## zinc-blende BeS [F-43m], -1% biaxial strain in the (111) plane
PBEsol on HSE06 bands+SOC results
spherically averaged electron mobility μ$_n$ (300 K): 566.2 cm² V⁻¹ s⁻¹
mean mobility of electrons parallel to the strained plane at room temperature: 560.9 cm² V⁻¹ s⁻¹
electron mobility perpendicular to the strained plane at room temperature: 576.8 cm² V⁻¹ s⁻¹
directionally averaged hole mobility at room temperature: 176.2 cm² V⁻¹ s⁻¹
average hole mobility in the strained plane at room temperature: 221.5 cm² V⁻¹ s⁻¹
mobility of holes along the normal to the strained plane at room temperature: 85.52 cm² V⁻¹ s⁻¹

## zinc-blende Si$_{0.5}$Ge$_{0.5}$, biaxially strained by +1% in the (110) plane
PBEsol on HSE06 bands+SOC results
spherically averaged electron mobility μ$_n$ (300 K): 993.1 cm² V⁻¹ s⁻¹
mean mobility of electrons parallel to the strained plane at room temperature: 1086 cm² V⁻¹ s⁻¹
electron mobility perpendicular to the strained plane at room temperature: 806.9 cm² V⁻¹ s⁻¹
directionally averaged hole mobility at room temperature: 2893 cm² V⁻¹ s⁻¹
average hole mobility in the strained plane at room temperature: 1424 cm² V⁻¹ s⁻¹
mobility of holes along the normal to the strained plane at room temperature: 5831 cm² V⁻¹ s⁻¹